Relaxed structures from a DFT study of Al(CH3)Cl2 adsorbed on Al-terminated NiAl(100)

They can include metastable forms and reference structures, such as a clean host or a free molecule. Learned potentials proposed many of the starting structures, and made any amorphous part.

A slab (Al49CCl2H3Ni36), relaxed in rev-vdW-DF2 with the first 48 atoms held:
91
Lattice="10.3862 0 0 -3.9947 9.5872 0 0 0 27.5" pbc="T T F"
Al 1.997 0.4 6
Al 5.992 1.198 6
Al -0.399 1.997 6
Al 3.595 2.796 6
Al 7.59 3.595 6
Al 1.198 4.394 6
Al 5.193 5.193 6
Al -1.198 5.992 6
Al 2.796 6.791 6
Al 6.791 7.59 6
Al 0.399 8.389 6
Al 4.394 9.188 6
Ni 0 0 7.44
Ni 3.995 0.799 7.44
Ni 7.989 1.598 7.44
Ni 1.598 2.397 7.44
Ni 5.593 3.196 7.44
Ni -0.799 3.995 7.44
Ni 3.196 4.794 7.44
Ni 7.19 5.593 7.44
Ni 0.799 6.392 7.44
Ni 4.794 7.19 7.44
Ni -1.598 7.989 7.44
Ni 2.397 8.788 7.44
Al 1.997 0.4 8.881
Al 5.992 1.198 8.881
Al -0.399 1.997 8.881
Al 3.595 2.796 8.881
Al 7.59 3.595 8.881
Al 1.198 4.394 8.881
Al 5.193 5.193 8.881
Al -1.198 5.992 8.881
Al 2.796 6.791 8.881
Al 6.791 7.59 8.881
Al 0.399 8.389 8.881
Al 4.394 9.188 8.881
Ni 0 0 10.321
Ni 3.995 0.799 10.321
Ni 7.989 1.598 10.321
Ni 1.598 2.397 10.321
Ni 5.593 3.196 10.321
Ni -0.799 3.995 10.321
Ni 3.196 4.794 10.321
Ni 7.19 5.593 10.321
Ni 0.799 6.392 10.321
Ni 4.794 7.19 10.321
Ni -1.598 7.989 10.321
Ni 2.397 8.788 10.321
Al 2.008 0.414 11.763
Al 5.989 1.179 11.787
Al -0.389 2.003 11.753
Al 3.609 2.795 11.773
Al 7.579 3.592 11.769
Al 1.202 4.4 11.784
Al 5.194 5.184 11.764
Al -1.186 6.003 11.758
Al 2.797 6.786 11.765
Al 6.772 7.585 11.751
Al 0.401 8.403 11.786
Al 4.378 9.181 11.758
Ni 8.018 1.599 13.202
Ni -0.806 4.002 13.214
Ni 7.222 5.61 13.197
Ni -1.646 8.004 13.201
Ni 6.38 9.585 13.167
Ni 3.979 0.839 13.327
Ni 1.626 2.42 13.258
Ni 5.597 3.144 13.312
Ni 3.187 4.787 13.284
Ni 0.823 6.402 13.272
Ni 4.762 7.194 13.275
Ni 2.413 8.722 13.306
Al 5.253 5.193 14.532
Al 1.94 0.393 14.594
Al 6.045 1.145 14.618
Al -0.387 1.988 14.596
Al 7.618 3.598 14.616
Al -1.205 6.018 14.604
Al 6.772 7.596 14.604
Al 0.344 8.396 14.605
Al 4.429 9.218 14.597
Al 3.591 2.827 14.676
Al 1.111 4.382 14.683
Al 2.803 6.749 14.674
Cl 3.624 3 17.013
Cl 2.916 6.615 17.01
Al 1.781 4.514 17.125
C 1.124 4.39 18.962
H 0.336 5.138 19.142
H 0.692 3.396 19.153
H 1.927 4.558 19.696

A slab (Al49CCl2H3Ni36), relaxed in rev-vdW-DF2 with the first 48 atoms held:
91
Lattice="10.3862 0 0 -3.9947 9.5872 0 0 0 27.5" pbc="T T F"
Al 1.997 0.4 6
Al 5.992 1.198 6
Al -0.399 1.997 6
Al 3.595 2.796 6
Al 7.59 3.595 6
Al 1.198 4.394 6
Al 5.193 5.193 6
Al -1.198 5.992 6
Al 2.796 6.791 6
Al 6.791 7.59 6
Al 0.399 8.389 6
Al 4.394 9.188 6
Ni 0 0 7.44
Ni 3.995 0.799 7.44
Ni 7.989 1.598 7.44
Ni 1.598 2.397 7.44
Ni 5.593 3.196 7.44
Ni -0.799 3.995 7.44
Ni 3.196 4.794 7.44
Ni 7.19 5.593 7.44
Ni 0.799 6.392 7.44
Ni 4.794 7.19 7.44
Ni -1.598 7.989 7.44
Ni 2.397 8.788 7.44
Al 1.997 0.4 8.881
Al 5.992 1.198 8.881
Al -0.399 1.997 8.881
Al 3.595 2.796 8.881
Al 7.59 3.595 8.881
Al 1.198 4.394 8.881
Al 5.193 5.193 8.881
Al -1.198 5.992 8.881
Al 2.796 6.791 8.881
Al 6.791 7.59 8.881
Al 0.399 8.389 8.881
Al 4.394 9.188 8.881
Ni 0 0 10.321
Ni 3.995 0.799 10.321
Ni 7.989 1.598 10.321
Ni 1.598 2.397 10.321
Ni 5.593 3.196 10.321
Ni -0.799 3.995 10.321
Ni 3.196 4.794 10.321
Ni 7.19 5.593 10.321
Ni 0.799 6.392 10.321
Ni 4.794 7.19 10.321
Ni -1.598 7.989 10.321
Ni 2.397 8.788 10.321
Al 5.989 1.2 11.741
Al 4.397 9.185 11.741
Al 2.002 0.398 11.781
Al -0.39 2.006 11.768
Al 3.587 2.798 11.769
Al 7.595 3.607 11.768
Al 1.213 4.401 11.772
Al 5.189 5.197 11.781
Al -1.198 6.008 11.772
Al 2.78 6.774 11.771
Al 6.796 7.583 11.769
Al 0.39 8.367 11.772
Ni 7.99 1.598 13.134
Ni 10.374 0.009 13.225
Ni 4.046 0.778 13.198
Ni 5.606 3.188 13.225
Ni -0.775 4.031 13.222
Ni 4.755 7.23 13.198
Ni 2.399 8.792 13.183
Ni 1.552 2.408 13.288
Ni 3.199 4.781 13.322
Ni 7.218 5.555 13.288
Ni 0.78 6.363 13.348
Ni -1.61 7.987 13.323
Al 2.007 0.418 14.612
Al 6.035 1.19 14.606
Al 3.628 2.74 14.568
Al 5.207 5.209 14.612
Al 2.809 6.83 14.607
Al 6.727 7.598 14.569
Al 0.431 8.415 14.607
Al 4.37 9.224 14.606
Al -0.479 1.973 14.672
Al 7.597 3.512 14.671
Al 1.22 4.368 14.658
Al -1.231 6.002 14.658
Al -1.156 3.451 16.926
Cl 1.21 4.087 16.953
Cl -1.487 5.88 16.952
C 8.873 2.911 18.774
H 9.298 1.915 18.974
H 7.789 2.856 18.958
H -1.077 3.622 19.492

A slab (Al49CCl2H3Ni36), relaxed in rev-vdW-DF2 with the first 48 atoms held:
91
Lattice="10.3862 0 0 -3.9947 9.5872 0 0 0 27.5" pbc="T T F"
Al 1.997 0.4 6
Al 5.992 1.198 6
Al -0.399 1.997 6
Al 3.595 2.796 6
Al 7.59 3.595 6
Al 1.198 4.394 6
Al 5.193 5.193 6
Al -1.198 5.992 6
Al 2.796 6.791 6
Al 6.791 7.59 6
Al 0.399 8.389 6
Al 4.394 9.188 6
Ni 0 0 7.44
Ni 3.995 0.799 7.44
Ni 7.989 1.598 7.44
Ni 1.598 2.397 7.44
Ni 5.593 3.196 7.44
Ni -0.799 3.995 7.44
Ni 3.196 4.794 7.44
Ni 7.19 5.593 7.44
Ni 0.799 6.392 7.44
Ni 4.794 7.19 7.44
Ni -1.598 7.989 7.44
Ni 2.397 8.788 7.44
Al 1.997 0.4 8.881
Al 5.992 1.198 8.881
Al -0.399 1.997 8.881
Al 3.595 2.796 8.881
Al 7.59 3.595 8.881
Al 1.198 4.394 8.881
Al 5.193 5.193 8.881
Al -1.198 5.992 8.881
Al 2.796 6.791 8.881
Al 6.791 7.59 8.881
Al 0.399 8.389 8.881
Al 4.394 9.188 8.881
Ni 0 0 10.321
Ni 3.995 0.799 10.321
Ni 7.989 1.598 10.321
Ni 1.598 2.397 10.321
Ni 5.593 3.196 10.321
Ni -0.799 3.995 10.321
Ni 3.196 4.794 10.321
Ni 7.19 5.593 10.321
Ni 0.799 6.392 10.321
Ni 4.794 7.19 10.321
Ni -1.598 7.989 10.321
Ni 2.397 8.788 10.321
Al -0.404 1.996 11.747
Al 7.581 3.598 11.743
Al 4.393 9.178 11.749
Al 2.012 0.408 11.758
Al 5.984 1.192 11.774
Al 3.594 2.811 11.79
Al 1.212 4.421 11.778
Al 5.183 5.18 11.781
Al -1.18 6.003 11.763
Al 2.797 6.773 11.778
Al 6.789 7.584 11.769
Al 0.389 8.382 11.764
Ni 0.016 0.008 13.193
Ni 7.967 1.614 13.17
Ni 1.547 2.433 13.208
Ni -0.802 3.987 13.187
Ni 7.217 5.567 13.171
Ni 2.379 8.762 13.229
Ni 4.035 0.794 13.272
Ni 5.614 3.146 13.291
Ni 4.774 7.196 13.289
Ni -1.607 8.002 13.282
Ni 3.209 4.812 13.365
Ni 0.811 6.427 13.353
Al 4.422 9.252 14.546
Al 1.968 0.454 14.555
Al -0.438 1.997 14.608
Al 3.575 2.772 14.621
Al 7.619 3.594 14.606
Al 1.162 4.384 14.621
Al 5.269 5.176 14.599
Al -1.226 5.959 14.587
Al 6.789 7.577 14.61
Al 0.35 8.416 14.633
Al 6.058 1.18 14.738
Al 2.819 6.822 14.669
Cl 3.11 7.309 16.944
Cl 0.074 8.57 16.967
Al 2.215 9.572 17.057
C 6.603 0.467 18.912
H 7.679 0.664 19.041
H 6.063 1.384 19.196
H 2.322 9.254 19.61
